Calculated properties

orthorhombic KB2P2 (space group No. 26) by DFT-r2SCAN → a* minus b* in the CIE L*a*b* colour space 15
triclinic RbCO2N6 (space group No. 2) by r2SCAN+rVV10 → E_f -0.06 eV per atom
tetragonal SrPdSi3 (space group No. 129) by DFT-r2SCAN → E_f -0.45 eV per atom
pyrite-type SiP2 (space group No. 205) by time-dependent LDA → main peak position of the TDDFT energy-loss function 20.1 eV